DFT results

Crystal; Case; Method; Remark; Rice-Wang strengthening energy per solute atom (positive = strengthening, negative = embrittling), solute left at its as-cleaved site [eV]
Co substituted for Al at the (211) twin boundary of θ-phase CuAl2; areal solute density 1/0.74 nm⁻²; GGA-PBEsol; not checked against measurements; 2.81